Within RPBE + Boltzmann transport, MgCu2-type Al2La (remark: the same calculation in r2SCAN missed its lab check) is found to have an electron-phonon resistivity ρ_e-ph at T = 295 K of 56.5 μΩ cm and an electron-phonon resistivity ρ_e-ph at T = 373 K of 71.4 μΩ cm.
rock-salt TaC was studied in PBEsol + Boltzmann transport (remark: the same calculation in r2SCAN missed its lab check; the phonons aren't converged), where its electron-phonon resistivity ρ_e-ph at T = 295 K equals 15.3 μΩ cm and its electron-phonon resistivity ρ_e-ph at T = 373 K equals 20.1 μΩ cm.